{"compound": "TiN(001)/a-Al2O3/TiN(001) MIM structure with 5.2 added oxygen atoms per nm²", "system": "Al atom (bonded to 4 O at 1.72 to 1.92 Å; 2.7 Å from the defect's centre; 5.3 Å into the amorphous Al2O3 from the electrode's outer plane) at an O vacancy (3.8 Å into the amorphous Al2O3 from the electrode's outer plane) in a stack", "method": "PBEsol ΔSCF on r2SCAN geometries", "remark": "atoms' shifts narrowly missed their lab check; one small model of the interface; the stack has a lower, rebuilt form; the oxide's binding energies are probably too high", "Fermi-level-referenced Al 2p binding energy (calibrated with one measured line) [eV]": 75.14}